1. WMoCo₆ (space group P6̄m2, #187), uniaxial strain ε = +2% along [112̄0]: PBE magnetic moment 0.23 μ_B/atom
2. Cr₂SbTe (space group P6̄m2, #187), -1.2% (0001) biaxial strain: HSE06 magnetic moment 1.76 μ_B/atom
3. VFe₂Co (space group P4/mmm, #123), uniaxial strain ε = -0.75% along [100]: LDA (remark: doubtful) magnetic moment 1.07 μ_B/atom
4. Mn3IrN (space group P-4m2): PBE magnetic moment 0.00 μ_B/atom